{"compound": "clean W(110)", "system": "reaction MoO2(acac)2 → C10H13MoO6* + H* (by C-H scission; MoO2(acac)2 = bis(acetylacetonato)dioxomolybdenum) at a full inhibitor layer of (dimethylamino)trimethylsilane (bound by SiMe3(NMe2) → SiC5H14N* + ½ H2; 2.0 per nm²), less one molecule per cell,, 1.48 nm² cell, gas at 10 Pa", "method": "transition-state theory on rev-vdW-DF2//r²SCAN+rVV10", "remark": "not checked against measurements; with estimated vibrations", "Ea(from adsorbed state, 250 °C) in the Arrhenius rate law [eV]": 0.24, "log10(k/s⁻¹) from the adsorbed state at 250 °C": 10.8, "log10 kr (reverse reaction, kr in s⁻¹) at 250 °C": 5.8, "base-10 logarithm of the reactive sticking coefficient, 250 °C": 0.0}
{"compound": "clean Cu(111)", "system": "reaction Ir(MeCp)(chd) → C12H14Ir* + H* (by C-H scission; Ir(MeCp)(chd) = (1,3-cyclohexadiene)(methylcyclopentadienyl)iridium) at a full inhibitor layer of aniline (bound by aniline → C6H6N* + ½ H2; 5.4 per nm²), less one molecule per cell,, 1.48 nm² cell, gas at 10 Pa", "method": "transition-state theory on r²SCAN+rVV10", "remark": "not checked against measurements; with estimated vibrations", "Ea(from adsorbed state, 250 °C) in the Arrhenius rate law [eV]": 2.53, "log10 of the attempt frequency for reaction from the adsorbed state in s⁻¹ at 250 °C": 13.5, "log10(k/s⁻¹) from the adsorbed state at 250 °C": -10.9, "log10 kr (reverse reaction, kr in s⁻¹) at 250 °C": 9.0, "base-10 logarithm of the reactive sticking coefficient, 250 °C": -24.2}
{"compound": "clean Ru(0001)", "system": "reaction Ru(cymene)(chd) → C16H21Ru* + H* (by C-H scission; Ru(cymene)(chd) = (1,3-cyclohexadiene)(p-cymene)ruthenium) at a full inhibitor layer of bis(dimethylamino)dimethylsilane (bound by SiMe2(NMe2)2 → SiC6H17N2* + ½ H2; 1.9 per nm²), less one molecule per cell,, 1.57 nm² cell, gas at 10 Pa", "method": "transition-state theory on optB88-vdW//r²SCAN+rVV10", "remark": "not checked against measurements; from a constrained structure, not a true saddle; the top may be a constrained point on the way into the layer; with estimated vibrations", "Ea(from adsorbed state, 250 °C) in the Arrhenius rate law [eV]": 1.07, "log10(k/s⁻¹) from the adsorbed state at 250 °C": 2.0, "base-10 logarithm of the reactive sticking coefficient, 250 °C": -2.8}
{"compound": "methylated a-SiO2 representing SiOCH, with surface densities of 2.8 nm⁻² for Si-CH3 and 1.4 nm⁻² for OH", "system": "reaction C10H23Si* + H2 → C10H24Si + H* at a full inhibitor layer of (dimethylamino)dimethyl(octyl)silane (bound by SiMe2(nOct)(NMe2) + H* → SiC10H23* + C2H7N; 0.7 per nm²), 1.45 nm² cell, gas at 10 Pa", "method": "transition-state theory on HSE06-D3(BJ)//r²SCAN+rVV10", "remark": "r2SCAN+rVV10 missed its lab check on layers' densities and losses; crowded by its periodic images; one patch of a glass that a learned potential made; the slab may have a lower form", "Ea(from adsorbed state, 250 °C) in the Arrhenius rate law [eV]": 2.62, "log10(k/s⁻¹) from the adsorbed state at 250 °C": -14.2, "log10 kr (reverse reaction, kr in s⁻¹) at 250 °C": -4.0, "base-10 logarithm of the reactive sticking coefficient, 250 °C": -27.1}